Calculations on interstitial O in niobium metal (space group Im-3m) (energetically preferred site, O with 6 neighboring Nb, referenced to O2 gas) with PBEsol on rescaled r2SCAN geometries (remark: the same calculation in r2SCAN missed its lab check on heats of solution) yield an E_sol (no ZPE) of -4.01 eV and an E_sol incl. r2SCAN ZPE of -3.98 eV.